N dangling bond (backed by two Si and one Al) with Se in place of the N near the interface of Si3N4 on the polar faces of Al0.25Ga0.75N, 1.1 Å into the amorphous Si3N4 from interface 1, the metal face, (0001), of Al0.25Ga0.75N against Si3N4 / r2SCAN (remark: one site in one model; not checked against measurements) / passivation reaction energy (negative if exothermic) exchanging atoms with trigonal Se and N2 molecules (Fermi level at mid-gap of Al0.25Ga0.75N) 0.96 eV